DFT results

[r2SCAN+rVV10] Pbca ZnSb(100) on F-43m GaAs(100): shortest distance across = 2.39 Å, interface dipole = -0.408 eV
[r2SCAN+rVV10] ZrO2(111) (Fm-3m)/CaMg2Bi2(0001) (P-3m1) junction: work of separation = 0.755 J/m², shortest distance across = 2.00 Å, interface dipole = -0.440 eV
[r2SCAN+rVV10 with HSE06 band edges] C2/m Ni3Sn4(100) on Cc Cu2SiSe3(010) (remark: this method failed a lab check: a barrier's change between two metals on one substrate): electron barrier = 0.608 eV, hole barrier = 0.806 eV
[r2SCAN+rVV10 with HSE06 band edges] Pd3Sn(111) (Pm-3m) contact on BAs(111)B (F-43m), fit 2 (remark: this method failed a lab check: a barrier's change between two metals on one substrate): electron barrier = 1.49 eV, hole barrier = 0.268 eV
[r2SCAN+rVV10] Cd(0001)/Ti-terminated PbTiO3(100): spacing = 2.68 Å
[r2SCAN+rVV10] Fm-3m CaS(100) on P4/nmm NdOCl(001): work of separation = 0.698 J/m², shortest distance across = 2.74 Å, interface dipole = -0.527 eV
[r2SCAN meta-GGA] Mo in Al at 900 K: volume added per dissolved atom = -2.62 Å³
[r2SCAN+rVV10 with HSE06 band edges] MoSi2(001) (I4/mmm) contact on MgO(100) (Fm-3m) (remark: this method failed a lab check: a barrier's change between two metals on one substrate): electron barrier = 3.45 eV, hole barrier = 3.24 eV
[r2SCAN+rVV10] LiBr(100) (Fm-3m)/Si3N4(10-10) (P6_3/m) junction: work of separation = 1.21 J/m², shortest distance across = 1.87 Å, interface dipole = -1.56 eV
[DD-RSH-CAM with spin-orbit coupling] delafossite CuGaO2 [R-3m]: calculated excess of the least direct gap over the band gap by DD-RSH-CAM = 1.86 eV
[r2SCAN+rVV10 with HSE06 band edges] HfIr3(111) (Pm-3m) contact on AlN(11-20) (P6_3mc) (remark: this method failed a lab check: a barrier's change between two metals on one substrate): electron barrier = 3.05 eV, hole barrier = 2.59 eV
[r2SCAN+rVV10] KCl(110) (Fm-3m)/Na2Te(110) (Fm-3m) junction, fit 3: work of separation = 0.308 J/m², shortest distance across = 2.81 Å, interface dipole = -1.04 eV
[r2SCAN meta-GGA] FeMnV2 [#225], spin polarization neglected: bulk modulus = 260 GPa
[r2SCAN+rVV10] I-42d ZnCN2(110) on F-43m CdS(110): work of separation = 0.689 J/m², shortest distance across = 2.34 Å, interface dipole = 0.342 eV
[r2SCAN+rVV10] MgF2(100) (P4_2/mnm)/Si2CN4(100) (Aea2) junction: work of separation = 1.28 J/m², shortest distance across = 1.63 Å, interface dipole = 0.475 eV
[DFT (PBEsol)] Os4YGe2 [#136]: shear modulus = 101 GPa, Young's modulus = 266 GPa